{"compound": "cubic Mo", "space_group": "Im-3m, cubic", "system": "randomly distributed S_Mo substitutional defects, 6.0 per 100 lattice sites", "method": "PBEsol", "root-mean-square displacement of the atoms from their lattice sites [Å]": 0.09, "largest principal strain against the perfect crystal at equal volume (in any cell, uncertain by up to 2 points) [%]": 0.4}